| Compound | Case | Method | Remark | Result |
|---|---|---|---|---|
| free-standing pristine monolayer 1H-MoSe2 | - | HSE06+rVV10 on r2SCAN+rVV10 geometries | - | highest filled level relative to the vacuum -5.81 eV; lowest empty level relative to the vacuum -3.87 eV |
| one nickel atom on an unsupported, defect-free monolayer of 1T-PtSe₂ | landing site, 48 atoms in the sheet supercell | r2SCAN+rVV10 | - | highest filled level relative to the vacuum (on the atom's side) -5.20 eV; lowest empty level relative to the vacuum (on the atom's side) -4.61 eV |
| one Hf atom on a perfect GaSe monolayer without a substrate | landing site, 64 atoms in the sheet supercell | r2SCAN+rVV10 | - | highest filled level relative to the vacuum (on the atom's side) -4.03 eV; lowest empty level relative to the vacuum (on the atom's side) -3.69 eV |
| single Fe atom on freestanding pristine monolayer 1H-WSe₂ | landing site, 81 atoms in the sheet supercell | HSE06+rVV10 on r2SCAN+rVV10 geometries | - | highest filled level relative to the vacuum (on the atom's side) -4.58 eV; lowest empty level relative to the vacuum (on the atom's side) -3.34 eV |
| Ni adatom on freestanding 1H-MoS₂ (monolayer) with a triple S-column vacancy around one ring | landing site, 75 atoms in the sheet supercell | HSE06+rVV10 on r2SCAN+rVV10 geometries | - | highest filled level relative to the vacuum (on the atom's side) -5.97 eV; lowest empty level relative to the vacuum (on the atom's side) -5.10 eV |
| one tin atom on an unsupported, defect-free monolayer of 1T-HfS₂ | landing site, 48 atoms in the sheet supercell | HSE06+rVV10 on r2SCAN+rVV10 geometries | the spin state depends on the k-mesh | highest filled level relative to the vacuum (on the atom's side) -4.65 eV; lowest empty level relative to the vacuum (on the atom's side) -4.39 eV |
| one Co atom on free-standing intact monolayer h-BN under 4% biaxial tension | landing site, 72 atoms in the sheet supercell | HSE06+rVV10 on r2SCAN+rVV10 geometries | - | highest filled level relative to the vacuum (on the atom's side) -3.92 eV; lowest empty level relative to the vacuum (on the atom's side) -1.99 eV |
| single Mn atom on S-deficient freestanding monolayer 1T-PtS₂, one S atom removed from the top surface | at the site where it settles coming from above, 47 atoms per repeat unit of the sheet | HSE06+rVV10 on r2SCAN+rVV10 geometries | - | highest filled level relative to the vacuum (on the atom's side) -6.44 eV; lowest empty level relative to the vacuum (on the atom's side) -4.57 eV |
| single Re atom on freestanding monolayer 1H-MoS₂ with one Mo and its six coordinating S atoms removed | landing site, 74 atoms in the sheet supercell | r2SCAN+rVV10 | - | highest filled level relative to the vacuum (on the atom's side) -5.83 eV; lowest empty level relative to the vacuum (on the atom's side) -5.39 eV |
| Ag adatom on free-standing single-layer hexagonal BN with a four-atom vacancy (one N plus its three nearest neighbours) and 6 O-substituted rim atoms | landing site, 68 atoms in the sheet supercell | r2SCAN+rVV10 | - | highest filled level relative to the vacuum (on the atom's side) -3.57 eV; lowest empty level relative to the vacuum (on the atom's side) -2.29 eV |
| Sb adatom on a free-standing 1H-WS₂ monolayer with a V_S2 column vacancy (top and bottom S of the same column missing) | landing site, 79 atoms in the sheet supercell | HSE06+rVV10 on r2SCAN+rVV10 geometries | - | highest filled level relative to the vacuum (on the atom's side) -5.94 eV; lowest empty level relative to the vacuum (on the atom's side) -5.25 eV |
| Sn/GaS monolayer with one upper-face S monovacancy (one Sn atom, no substrate) | at the site where it settles coming from above, 63 atoms per repeat unit of the sheet | HSE06+rVV10 on r2SCAN+rVV10 geometries | - | highest filled level relative to the vacuum (on the atom's side) -5.92 eV; lowest empty level relative to the vacuum (on the atom's side) -4.66 eV |